Calculations on Mn substituting for Pd in TaPd in P4/nmm (1 in 16) with HSE06 (remark: doubtful: it includes the strain energy of another functional's geometry) yield a substitution energy of 3.39 eV.

Calculations on substitutional hafnium on the tungsten site in WAs$_{2}$ in C2/m, #12 (1 in 12) with r2SCAN yield a substitution energy of -2.11 eV.

Calculations on Pb substituting for In (next to 1 As and 3 P) in In2GaP2As in Cm (1 in 12) with LDA (remark: doubtful: it includes the strain energy of another functional's geometry) yield a substitution energy of 1.50 eV.

With HSE06, we obtain for As substituting for Co in C15 NbCo2 in Fd-3m (1 in 16) a substitution energy of -2.94 eV.

Calculations on Sn substituting for In in Mg3Pd4In2 in P-3m1 (1 in 8) with PBEsol yield a substitution energy of -0.15 eV.

With r2SCAN+D3(BJ)+SOC, we obtain for substitutional bismuth on the tantalum site (7-fold site) in Ta$_{3}$B$_{4}$ in Immm, #71 (1 in 15) (remark: doubtful: it includes the strain energy of another functional's geometry) a substitution energy of 8.26 eV.

With r2SCAN+rVV10, we obtain for substitutional copper on the silver site (site 2 of 2) in BaAg$_{2}$SnS$_{3}$Se in P1, #1 (1 in 8) (remark: doubtful: it includes the strain energy of another functional's geometry) a substitution energy of 0.03 eV.

With r2SCAN+SOC, we obtain for substitutional arsenic on the germanium site (site 1 of 2) in La$_{8}$Ge$_{5}$Sn in I$\bar{4}$, #82 (1 in 10) a substitution energy of -1.38 eV.